First-principles data

formula  space group  case  method  result
tetragonal V2MnPd9  P4/mmm  -  HSE06  mean density of states in a window of roughly ±0.4 eV centred on EF 0.581 states/eV per atom; spin polarisation in the vicinity of the Fermi level 2.41 %; largest local spin magnetic moment μ_spin 4.537 Bohr magnetons
tetragonal CoCuO4  I41md  -  HSE06  mean density of states in a window of roughly ±0.4 eV centred on EF 0.077 states/eV per atom; spin polarisation in the vicinity of the Fermi level 49.04 %; largest local spin magnetic moment μ_spin 0.940 Bohr magnetons
monoclinic Cu2SnTe3  Cc  [001] axis strained uniaxially by -2%  PBEsol  mean density of states in a window of roughly ±0.4 eV centred on EF 0.257 states/eV per atom; E(ε) − E(0) 2.093 meV atom⁻¹; uniaxial tensile stress (negative in compression) -1.129 GPa
monoclinic C7Si5  Pm  -  PBEsol  mean density of states in a window of roughly ±0.4 eV centred on EF 0.165 states/eV per atom
orthorhombic MnFe2Ni2Ir7  Cmm2  -  HISS  mean density of states in a window of roughly ±0.4 eV centred on EF 0.427 states/eV per atom; spin polarisation in the vicinity of the Fermi level 1.19 %; largest local spin magnetic moment μ_spin 4.230 Bohr magnetons
Sc2Co9Ga  P4/mmm  -  HISS  mean density of states in a window of roughly ±0.4 eV centred on EF 0.165 states/eV per atom; spin polarisation in the vicinity of the Fermi level 77.12 %; largest local spin magnetic moment μ_spin 2.264 Bohr magnetons
trigonal Pb3Si5C6Ge2  P3m1  at the lattice parameters of Sn3Si5C6Ge2  HSE06  mean density of states in a window of roughly ±0.4 eV centred on EF 0.127 states/eV per atom
tetragonal Fe2Ni9Ge  P4/mmm  -  WC  mean density of states in a window of roughly ±0.4 eV centred on EF 0.844 states/eV per atom; spin polarisation in the vicinity of the Fermi level -42.17 %; largest local spin magnetic moment μ_spin 2.879 Bohr magnetons
Cr3GaTiSe8  R3m  spins parallel  PBEsol  mean density of states in a window of roughly ±0.4 eV centred on EF 0.267 states/eV per atom; spin polarisation in the vicinity of the Fermi level 74.48 %; largest local spin magnetic moment μ_spin 2.807 Bohr magnetons
hexagonal Co7AuIn4  P-6m2  -  PBEsol+SOC  mean density of states in a window of roughly ±0.4 eV centred on EF 1.441 states/eV per atom; largest local spin magnetic moment μ_spin 1.642 Bohr magnetons; largest absolute orbital contribution to an atom's magnetic moment 0.145 Bohr magnetons
Sc3Hf3MnTeSe  P-6  spins ferromagnetic  r²SCAN  mean density of states in a window of roughly ±0.4 eV centred on EF 0.730 states/eV per atom; spin polarisation in the vicinity of the Fermi level -4.05 %; largest local spin magnetic moment μ_spin 1.981 Bohr magnetons
tetragonal Hf8NiAu3  P4/mmm  -  HSE06  mean density of states in a window of roughly ±0.4 eV centred on EF 0.367 states/eV per atom
trigonal Co2Cu4Al9  P-3m1  -  PBEsol  mean density of states in a window of roughly ±0.4 eV centred on EF 0.242 states/eV per atom
orthorhombic VWB4  Pmma  -  AM05  mean density of states in a window of roughly ±0.4 eV centred on EF 0.456 states/eV per atom
orthorhombic ordered Ir2Si0.5Ge0.5  Pmn21  under +1.8% shear between [100] and [001]  PBEsol  mean density of states in a window of roughly ±0.4 eV centred on EF 0.514 states/eV per atom; E(ε) − E(0) 1.549 meV atom⁻¹; τ_shear 2.027 GPa
monoclinic Tl2BiO5  C2/c  -  SCAN+rVV10  mean density of states in a window of roughly ±0.4 eV centred on EF 0.193 states/eV per atom